Simulation summary

1. Pd4AuCu3 (P4/mmm), Zn substituting for Cu (site 2 of 3), 1 in 12: vdW-DF-C09 (remark: doubtful: it includes the strain energy of another functional's geometry) energy of substitution -1.15 eV